Simulation summary

| Formula | Case | Method | Remark | Result |
|---|---|---|---|---|
| amorphous HfO₂ with 6.7 OH/nm² | inhibitor layer of pentanenitrile (bound by BuCN + H* → C5H10N*), 1.19 nm² cell | rev-vdW-DF2//r2SCAN+rVV10 | r2SCAN+rVV10 missed its lab check on layers' densities and losses; one patch of a glass that a learned potential made; this layer may not form | reaction energy per added molecule (from 0 to 0.8 per nm²) -1.19 eV; reaction energy per added molecule (from 0.8 to 1.7 per nm²) -1.43 eV; reaction energy per added molecule (from 1.7 to 2.5 per nm²) -1.16 eV; reaction energy per added molecule (from 2.5 to 3.3 per nm²) -1.16 eV; reaction energy per added molecule (from 3.3 to 4.2 per nm²) -0.72 eV |
| amorphous Al₂O₃ with 7.2 OH/nm² | inhibitor layer of CF3COOH (bound by CF3COOH + OH* → C2O2F3* + H2O), 1.11 nm² cell | optB88-vdW//r2SCAN+rVV10 | r2SCAN+rVV10 missed its lab check on layers' densities and losses; one patch of a glass that a learned potential made; the slab has a lower form | reaction energy per added molecule (from 0 to 0.9 per nm²) -0.95 eV; reaction energy per added molecule (from 0.9 to 1.8 per nm²) -0.93 eV; reaction energy per added molecule (from 1.8 to 2.7 per nm²) -0.44 eV; reaction energy per added molecule (from 2.7 to 3.6 per nm²) -0.31 eV; reaction energy per added molecule (from 3.6 to 4.5 per nm²) 0.07 eV |
| clean Cu(111) | ordered monolayer of the thiol C12H23F3S (R-SH → RS* + ½ H2, R = 12,12,12-trifluorododecyl) | rev-vdW-DF2 | not checked against measurements; without the metal adatoms that real thiolates bind; a small difference, which magnifies errors | reaction energy per added molecule (on going from 3.04 to 3.64 per nm², negative if favourable) -1.9 eV; reaction energy per added molecule (on going from 3.64 to 4.55 per nm², negative if favourable) -2.1 eV |
| clean W(110) | ordered monolayer of the phosphonic acid C8H19O3P (R-PO(OH)2 → RPO3H* + ½ H2, R = octyl) | BEEF-vdW on rev-vdW-DF2 geometries | not checked against measurements; a small difference, which magnifies errors | reaction energy per added molecule (on going from 3.54 to 4.04 per nm², negative if favourable) -2.3 eV; reaction energy per added molecule (on going from 4.04 to 4.72 per nm², negative if favourable) -3.2 eV |
| pristine TiN(100) | inhibitor layer of 1,3-dimethylimidazol-2-ylidene (bound by IMe → C5H7N2* + ½ H2), 1.78 nm² cell | r2SCAN+rVV10 | this method missed its lab check on layers' densities and losses | reaction energy per added molecule (from 0 to 0.6 per nm²) -1.47 eV; reaction energy per added molecule (from 0.6 to 1.1 per nm²) -1.61 eV; reaction energy per added molecule (from 1.1 to 1.7 per nm²) -1.61 eV; reaction energy per added molecule (from 1.7 to 2.2 per nm²) -1.65 eV; reaction energy per added molecule (from 2.2 to 2.8 per nm²) -1.64 eV; reaction energy per added molecule (from 2.8 to 3.4 per nm²) -1.45 eV |